crystal; space group; case; theory; remark; result
NaP; #19; hole self-trapping; DFT-r2SCAN; no self-trapped carrier was found; trapping energy 0.00 eV
K4BeP2; #166; self-localized electron; r2SCAN+rVV10; no self-trapped carrier was found; trapping energy 0.00 eV
Cu2Ga2SeS3; #5; hole self-trapping; DFT-r2SCAN; no self-trapped carrier was found; trapping energy 0.00 eV
Mg2CdTe3; #9; self-localized electron; r2SCAN+rVV10; no self-trapped carrier was found; trapping energy 0.00 eV
rock-salt BaSe; -; self-localized electron; r2SCAN+rVV10; no self-trapped carrier was found; trapping energy 0.00 eV
Sc2Te3; #70; hole self-trapping; r2SCAN+rVV10; no self-trapped carrier was found; trapping energy 0.00 eV
cristobalite-type BAsO4; -; hole self-trapping; DFT-r2SCAN; -; "trapping energy 0.91 eV; level above valence band 2.34 eV; distortion energy 1.43 eV"
Mg3TeSe2; #9; hole self-trapping; r2SCAN+rVV10; -; "trapping energy 0.22 eV; level above valence band 0.73 eV; distortion energy 0.51 eV"
MgGa2SnAs4; #121; hole self-trapping; r2SCAN+rVV10; no self-trapped carrier was found; trapping energy 0.00 eV
Na3Tm2InSe6; #12; self-localized electron; r2SCAN+rVV10; no self-trapped carrier was found; trapping energy 0.00 eV
HgCd2O3; #166; self-localized electron; DFT-r2SCAN; no self-trapped carrier was found; trapping energy 0.00 eV
CdI2-type HfS2; -; hole self-trapping; r2SCAN+rVV10; no self-trapped carrier was found; trapping energy 0.00 eV
Cu2HfTe3; #12; self-localized electron; DFT-r2SCAN; no self-trapped carrier was found; trapping energy 0.00 eV
IrSb2; P21/c; self-trapped electron; DFT-r2SCAN; no self-trapped carrier was found; trapping energy 0.00 eV
LiPrO2; #14; self-localized electron; DFT-r2SCAN; -; "trapping energy 0.24 eV; level below conduction band 1.15 eV; distortion energy 0.91 eV"
ZnZrNb2O8; #3; self-localized electron; DFT-r2SCAN; -; "trapping energy 0.51 eV; level below conduction band 1.34 eV; distortion energy 0.83 eV; hopping barrier 0.22 eV"